Compound	Space group	System	Functional	Remark	Ordinary Hall effect (OHE) coefficient at 295 K (weak field, negative for electrons) [×10⁻¹⁰ m³/C]
lutetium dodecaboride	Fm-3m, cubic	r2SCAN structure	LAK + Boltzmann transport with a constant mean free path	the same calculation in r2SCAN missed its lab check	-4.65